DFT results

Within DFT (LDA), the (110) facet of L21 Co₂FeGe (film thickness 8.0 Å) (remark: doubtful: it includes the strain energy of another functional's geometry) is found to have an E_surf of 2.2 J/m².
Within PBE+D3(BJ), N replacing O (N_O) (1-fold site) in alpha-V₂O₅ (space group Pmmn) (doped with 10% nitrogen) is found to have an a-axis length of 3.585 angstrom, a b-axis length of 11.86 angstrom, a lattice parameter c of 4.138 angstrom, a mean distance between the dopant and the closest atom of 1.682 angstrom and an atomic volume change ΔΩ/Ω0 of -2.263 %.
The (10-10) facet of 4H-SiC (slab thickness 5.4 Å, H-passivated) was studied in DFT-PBEsol, where its calculated band gap equals 3.0 eV. In experiments on bulk SiC (4H, P63mc), the band gap is 3.27 eV (indirect, exciton gap).
Within HSE06@PBE, orthorhombic SiS2 (space group Ibam) is found to have a calculated largest energy gap near the Fermi level of 3.715 eV and a calculated energy of the lowest unoccupied state relative to the highest occupied state of 3.715 eV.
The (101) facet of C16 Zr₂Ni (space group I4/mcm) (film thickness 8.2 Å) was studied in DFT (r2SCAN), where its average DOS within approximately ±0.2 eV of the Fermi level equals 1.159 states/eV per atom.
B replacing C (B_C) in Zr₂CS MAX phase (sublattice concentration 1/8) was studied in DFT-PBEsol (remark: doubtful: the average over energy may be far from the value at the Fermi level itself, and can even change the other way), where its average DOS within approximately ±0.4 eV of the Fermi level equals 0.203 states/eV per atom.
Within hybrid DFT (HSE06), the (11-20) facet of ordered Ga₀.₅Al₀.₅P₀.₅Sb₀.₅ (space group P3m1) (film thickness 16.4 Å) is found to have an E_vac − E_VBM of 4.9 eV.
Within TPSS, HfTiVN₃ (space group P3m1) is found to have an average DOS within approximately ±0.4 eV of the Fermi level of 0.522 states/eV per atom.